Crystal	Theory	Remark	Result
WSi2 on InAlAs2(110)	r2SCAN with HSE06 band edges	this method failed a lab check: a barrier's change between two contacts on one III–V crystal; this method failed a lab check: a barrier's change between two nitrides or other such compounds on Si or Ge	electron barrier 0.38 eV; hole barrier 0.98 eV
Bi(0001)/Ti-terminated tetragonal perovskite-structured PbTiO₃(100) interface	r2SCAN+rVV10 with HSE06 band edges	-	electron barrier 1.54 eV
P-6m2 TaN(10-10) on R-3m B6P(10-11)	r2SCAN+rVV10 with HSE06 band edges	this method failed a lab check: a barrier's change between two metals on one substrate	electron barrier 0.65 eV; hole barrier 2.55 eV
Fm3̄m BaS(100) contacted by P4₂/mnm CrO₂(100)	r2SCAN+rVV10 with HSE06 band edges	this method failed a lab check: a barrier's change between two metals on one substrate	electron barrier 2.73 eV; hole barrier 0.34 eV
a-Zr₀.₆Nd₀.₄O₁.₈–GaN interface	r2SCAN with hybrid band edges	a learned potential made the glass; this method failed a lab check: barrier for electrons; 4f levels left out	electron barrier 1.493 eV
InAlAs₂(001)–Ti₂Cu₃ interface	r2SCAN with HSE06 band edges	this method failed its lab check	electron barrier 0.48 eV; hole barrier 0.88 eV
Rh(111) on CaO(110) (rock salt structure)	r2SCAN+rVV10 with HSE06 band edges	-	electron barrier 2.50 eV
P-6m2 NbN(10-10) on F-43m ZnSe(110)	r2SCAN+rVV10 with HSE06 band edges	this method failed a lab check: a barrier's change between two metals on one substrate	electron barrier 1.92 eV; hole barrier 0.43 eV